Calculated properties

Crystal, System, Theory, Remark, Result
"thermal ALD of TiSi2 from TiI4 first, then Si2Cl6, then H2, on an Si-terminated C49-TiSi2(021) surface with a < c < b", "doses: 10 Pa for 2 s then 100 Pa for 10 s then 100 Pa for 10 s, with 5 s purges", a mean-field microkinetic model on optB88-vdW//rev-vdW-DF2 (worse than guessing on published processes), "this model missed its lab check; no growth of TiSi2; that may be false, as this functional puts deposition too far uphill", net Si growth per cycle at 400 °C -0.059 atoms/nm²; net Ti growth per cycle at 400 °C -0.029 atoms/nm²
"thermal ALD of ZrSi2 on Si-terminated ZrSi2(021) (axes c < a < b) from Zr(N(CH3)2)3Cp, then SiH4", "doses: 10 Pa for 2 s then 100 Pa for 10 s, with 5 s purges", a mean-field microkinetic model on r2SCAN+rVV10//rev-vdW-DF2 (worse than guessing on published processes), "this model missed its lab check; the model has no sink for the precursor's carbon, so any that stays limits growth; no growth of ZrSi2, with solid Si3N4 favoured; that may be false, as this functional puts deposition too far uphill", net Si growth per cycle at 100 °C 0.00 atoms/nm²; net Zr growth per cycle at 100 °C 0.00 atoms/nm²
"thermal ALD of TiSi on Si-terminated TiSi(210) (axes b < c < a) from Ti(N(CH3)2)3Cp, then SiH4", "doses: 10 Pa for 2 s then 100 Pa for 10 s, with 5 s purges", a mean-field microkinetic model on optB88-vdW//rev-vdW-DF2 (worse than guessing on published processes), "this model missed its lab check; the model has no sink for the precursor's carbon, so any that stays limits growth; no growth of TiSi, with solid SiC favoured; that may be false, as this functional puts deposition too far uphill", net Si growth per cycle at 100 °C 0.00 atoms/nm²; net Ti growth per cycle at 100 °C 0.00 atoms/nm²; net Si growth per cycle at 200 °C 0.00 atoms/nm²; net Ti growth per cycle at 200 °C 0.00 atoms/nm²; net Si growth per cycle at 300 °C 0.00 atoms/nm²; net Ti growth per cycle at 300 °C 0.00 atoms/nm²